Computed values

We ran r²SCAN on KInZr₂Te₄ (space group #166) and found that its density ρ is 5.71 g cm⁻³, its crystal binding energy relative to isolated atoms is 3.89 eV atom⁻¹ and its density of states at the Fermi energy is 0.538 per eV per atom.
We ran r²SCAN on ScB₃C₃ (space group #189) and found that its density ρ is 2.62 g cm⁻³, its energy above the convex hull of competing phases is 48 meV per atom and its crystal binding energy relative to isolated atoms is 6.85 eV atom⁻¹.
When Ti7SnO16 (space group P21/m) is calculated with r²SCAN, the density ρ is 4.19 g cm⁻³, the energy above the convex hull of competing phases is 21 meV per atom and the crystal binding energy relative to isolated atoms is 6.52 eV atom⁻¹.
We ran r²SCAN on Cu₂AuAl (space group #139) (no spin) and found that its density ρ is 10.72 g cm⁻³, its crystal binding energy relative to isolated atoms is 3.94 eV atom⁻¹ and its density of states at the Fermi energy is 0.265 per eV per atom.
When Ba₆WH₆O₆ (space group #148) is calculated with r2SCAN+rVV10, the density ρ is 5.19 g cm⁻³, the energy above the convex hull of competing phases is 117 meV per atom and the crystal binding energy relative to isolated atoms is 4.55 eV atom⁻¹.
When Ba₂Gd₂Co₆B₆Br (space group #129) is calculated with r²SCAN, the density ρ is 6.72 g cm⁻³, the energy above the convex hull of competing phases is 63 meV per atom, the crystal binding energy relative to isolated atoms is 5.17 eV atom⁻¹ and the density of states at the Fermi energy is 0.35 per eV per atom.
When FeRhSn (space group F-43m) is calculated with r²SCAN, the density ρ is 8.44 g cm⁻³, the energy above the convex hull of competing phases is 178 meV per atom, the crystal binding energy relative to isolated atoms is 4.60 eV atom⁻¹ and the density of states at the Fermi energy is 0.30 per eV per atom.
We ran r2SCAN+rVV10 on SrIr₃GaAl₂ (space group #129) and found that its density ρ is 10.63 g cm⁻³, its energy above the convex hull of competing phases is 7 meV per atom, its crystal binding energy relative to isolated atoms is 5.86 eV atom⁻¹ and its density of states at the Fermi energy is 0.28 per eV per atom.
When YWB₄ (space group #55) is calculated with r2SCAN+rVV10, the density ρ is 8.29 g cm⁻³, the energy above the convex hull of competing phases is -44 meV per atom and the crystal binding energy relative to isolated atoms is 6.97 eV atom⁻¹.
We ran r2SCAN+U+rVV10 on LiCuO2 (space group P-4m2) and found that its density ρ is 4.48 g cm⁻³ and its energy above the convex hull of competing phases is 57 meV per atom.
When Mg₆Ge₉N₁₆ (space group #1) is calculated with r²SCAN, the density ρ is 4.58 g cm⁻³, the energy above the convex hull of competing phases is 47 meV per atom and the crystal binding energy relative to isolated atoms is 4.47 eV atom⁻¹.
We ran r²SCAN on sinhalite (MgAlO(BO₃)) and found that its density ρ is 3.37 g cm⁻³, its energy above the convex hull of competing phases is 21 meV per atom and its crystal binding energy relative to isolated atoms is 6.26 eV atom⁻¹. In experiments on it, the density is 3.45 g/cm³ (sinhalite, single crystal, 298 K, natural gem).
When OsRh₂Ir₂Pt (space group #99) is calculated with r²SCAN, the density ρ is 19.02 g cm⁻³, the energy above the convex hull of competing phases is 28 meV per atom, the crystal binding energy relative to isolated atoms is 6.50 eV atom⁻¹ and the density of states at the Fermi energy is 1.12 per eV per atom.
We ran LAK on Ag₂ZnCl₄ (space group #227) and found that its density ρ is 4.18 g cm⁻³.
When MgTiTeO₆ (space group #150) is calculated with r²SCAN, the density ρ is 5.12 g cm⁻³, the energy above the convex hull of competing phases is 22 meV per atom and the crystal binding energy relative to isolated atoms is 5.15 eV atom⁻¹.
When Cu2Ti5O11 (space group P-1) (no spin) is calculated with r2SCAN+U, the density ρ is 3.86 g cm⁻³.
We ran HSEsol on Pb31TeSe32 (space group P1) and found that its density ρ is 8.28 g cm⁻³ and its energy above the convex hull of competing phases is 25 meV per atom.
When Ba₂Y₂Sc₆In₄O₃ (space group #139) is calculated with r²SCAN, the density ρ is 5.26 g cm⁻³, the energy above the convex hull of competing phases is 56 meV per atom, the crystal binding energy relative to isolated atoms is 4.66 eV atom⁻¹ and the density of states at the Fermi energy is 0.28 per eV per atom.
We ran r2SCAN+rVV10 on BiAsO₃ (space group #11) and found that its density ρ is 7.90 g cm⁻³, its energy above the convex hull of competing phases is 33 meV per atom and its crystal binding energy relative to isolated atoms is 4.20 eV atom⁻¹.
When ThPdSn (space group #216) is calculated with r²SCAN, the density ρ is 9.75 g cm⁻³, the energy above the convex hull of competing phases is -116 meV per atom and the crystal binding energy relative to isolated atoms is 5.39 eV atom⁻¹.
When LaCoAl (space group P4/nmm) is calculated with r²SCAN, the density ρ is 5.57 g cm⁻³, the energy above the convex hull of competing phases is 55 meV per atom and the crystal binding energy relative to isolated atoms is 4.40 eV atom⁻¹.
When CdZn₃O₄ (space group #31) is calculated with r²SCAN, the density ρ is 6.03 g cm⁻³, the energy above the convex hull of competing phases is 24 meV per atom and the crystal binding energy relative to isolated atoms is 3.60 eV atom⁻¹.
We ran r²SCAN on Zn7Al22O40 (space group P1) and found that its density ρ is 4.31 g cm⁻³ and its energy above the convex hull of competing phases is 27 meV per atom.
When Mg₃ZnSc₈Se₁₆ (space group #115) is calculated with r²SCAN, the density ρ is 4.24 g cm⁻³, the energy above the convex hull of competing phases is 4 meV per atom and the crystal binding energy relative to isolated atoms is 4.61 eV atom⁻¹.